- MgH4ZnO4 (P2/m), sheet, 2 layers: HSE06@PBE calculated VBM–CBM gap 4.44 eV
- HfMo(010) (Cmmm), 9.8 Å film: GGA-PBE calculated VBM–CBM gap 0.00 eV
- YNbO$_{4}$(010) (Imm2), 13.2 Å film: HSE06@PBE calculated VBM–CBM gap 5.47 eV; vs experimental value: bulk YNbO4 (C2/c): optical gap = 4.4 eV (luminescence excitation spectrum)
- MgCdTe2 (R3m): GLLB-SC calculated VBM–CBM gap 2.24 eV
- CsCl-type YCu(110), 9.7 Å film: PW91 calculated VBM–CBM gap 0.00 eV; vs experimental value: bulk YCu (B2 (CsCl type), Pm-3m): band gap = 0 eV (a metal, no gap)
- zinc blende CdTe(110), 14.0 Å film: DFT-LDA calculated VBM–CBM gap 1.27 eV; vs experimental value: bulk CdTe (F-43m): band gap = 1.47 eV (direct)
- TiVO$_{4}$ (Cmmm): AM05 calculated VBM–CBM gap 0.00 eV
- Cs$_{2}$LiInCl$_{6}$ (Fm$\bar{3}$m): GGA-PBEsol calculated VBM–CBM gap 2.87 eV